Simulation summary

Compound, Symmetry, System, Theory, Density of states within about 0.2 eV of the Fermi level [states/eV per atom]
Al4Ru, "P-6m2, hexagonal", in the AgAl4 lattice, HSE06, 0.381